ScCoGe [#189] by DFT (r2SCAN) → mean Sc Bader volume 10.7 Å³, mean Co Bader volume 15.2 Å³, mean Ge Bader volume 20.9 Å³
MgInCrO4 [#91] by r²SCAN+U → volume 11.3 Å³/atom
Ba2U(SH)S4 [#36] by r²SCAN+rVV10 → average electron effective mass 12.00 m_0
BaSrZnGa [#160] by r²SCAN+rVV10 → electronic density of states at the Fermi level N(E_F) 0.52 per eV per atom